Calculated properties

crystal; system; method; remark; E_int at R = 0.45 Å [eV]; E_int at R = 0.5 Å [eV]; E_int at R = 0.6 Å [eV]; E_int at R = 0.7 Å [eV]; E_int at R = 0.8 Å [eV]; E_int at R = 0.9 Å [eV]
single gas-phase pair of neutral Ta and Hg atoms; lowest electronic state found, relative to the separate atoms; scalar-relativistic PBE0; not checked against measurements; 7696.8; 5394.9; 2748.0; 1515.9; 874.3; 521.4